DFT results

DFT (r2SCAN) run on PdScGe in No. 189 finished: unscreened Drude plasma energy = 3.71 eV, minimum unscreened plasma energy over polarizations = 3.08 eV, ħω of the lowest plasmon = 16.03 eV, αs (opaque sample) = 50 %, T_vis of a 10 nm film = 30 %, width of the hyperbolic frequency range = 0.00 eV